Computed values

Calculations on aqueous [Ru(C6H4O2)(H2O)4]⁺ (octahedral, doublet, ligand bound by 2 phenolic O; ligand, in any protonation state: catecholate) with B3LYP-D4/C-PCM with no outer waters yield a r(O–H) for the most positive H of 0.973 Å, a ZPE of 495.7 kJ mol⁻¹ and a number of atoms directly bonded to the ruthenium atom of 6.
Calculations on [MoO3(C6H4NO2)(OH)]²⁻ in aqueous solution (distorted octahedral, singlet, ligand bound by 1 carboxyl O and 1 ring N; ligand, in any protonation state: picolinate) with B3LYP-D4/C-PCM with no outer waters yield a r(O–H) for the most positive H of 0.967 Å, a ZPE of 301.4 kJ mol⁻¹ and a number of atoms directly bonded to the molybdenum atom of 6.
With B3LYP-D4/C-PCM with no outer waters, we obtain for VOF4(H2O)⁻ (aq) (distorted octahedral coordination, spin singlet) a r(O–H) for the most positive H of 0.970 Å, a ZPE of 93.6 kJ mol⁻¹ and a number of atoms directly bonded to the vanadium atom of 6.
Calculations on aqueous-phase [Mn(C3H2O4)(H2O)4] (octahedral, sextet, ligand bound by 2 carboxyl O; ligand, in any protonation state: malonate) with B3LYP-D4/C-PCM with no outer waters yield a r(O–H) for the most positive H of 0.971 Å, a ZPE of 392.2 kJ mol⁻¹ and a number of atoms directly bonded to the manganese atom of 6.
With B3LYP-D4/C-PCM with no outer waters, we obtain for ScF4(H2O)2⁻ (aq) (octahedral, spin multiplicity 1) a r(O–H) for the most positive H of 0.970 Å, a ZPE of 143.2 kJ mol⁻¹ and a number of atoms directly bonded to the scandium atom of 6.
With B3LYP-D4/C-PCM with no outer waters, we obtain for aqueous-phase [SeO2(OH)2] (tetrahedral configuration, multiplicity 1) a r(O–H) for the most positive H of 0.981 Å, a ZPE of 88.1 kJ mol⁻¹ and a number of atoms directly bonded to the selenium atom of 4.
With B3LYP-D4/C-PCM with no outer waters, we obtain for aqueous [Cr(C2O4)(H2O)4]⁺ (octahedral, quartet, ligand bound by 2 carboxyl O; ligand, in any protonation state: oxalate) a r(O–H) for the most positive H of 0.973 Å, a ZPE of 336.5 kJ mol⁻¹ and a number of atoms directly bonded to the chromium atom of 6.